DFT results

1. tetragonal In$_2$Ti [I4/mmm]: LDA (remark: doubtful) density of states within about 0.2 eV of the Fermi energy 0.505 states/eV per atom
2. AlW2Mo3 [Pm], +2% biaxial strain in the (100) plane: LDA density of states within about 0.2 eV of the Fermi energy 0.594 states/eV per atom